Calculated properties

Compound & Space group & Method & Bulk modulus [GPa] \\
\hline
MoFe$_{2}$O$_{4}$ & Cm, monoclinic & r2SCAN & 188 \\
HfOS & P2$_{1}$3, cubic & r2SCAN+D4 & 154 \\